{"formula": "HfO2", "sg": "Pca21", "case": "Mg on Hf's site next to interstitial H, charge 0, spin 1/2, about C1 symmetry, nucleus: O with 2 Hf at 2.00 to 2.09 Å and 1 Mg at 2.13 Å, 2.64 Å from the atom with the most spin", "xc": "hybrid DFT (HSE06)", "remark": "this charge is never the stable one; the electron may be partly the host's own", "oxygen-17 hyperfine interaction tensor eigenvalue closest to zero [MHz]": -0.49, "¹⁷O A-tensor eigenvalue of intermediate magnitude [MHz]": -0.73, "¹⁷O A-tensor eigenvalue of largest magnitude [MHz]": -24.4, "core spin-polarisation contribution to A_iso(¹⁷O) [MHz]": 6.45}
{"formula": "m-zirconium dioxide", "case": "Au-on-Zr substitution, charge -2, spin 1/2, about C1 symmetry, nucleus: O with 3 Zr at 2.15 to 2.22 Å and 1 Au at 2.22 Å, 2.22 Å from the atom with the most spin", "xc": "hybrid DFT (HSE06)", "oxygen-17 hyperfine interaction tensor eigenvalue closest to zero [MHz]": -50.3, "¹⁷O A-tensor eigenvalue of intermediate magnitude [MHz]": -50.5, "¹⁷O A-tensor eigenvalue of largest magnitude [MHz]": -113, "core spin-polarisation contribution to A_iso(¹⁷O) [MHz]": 17.1}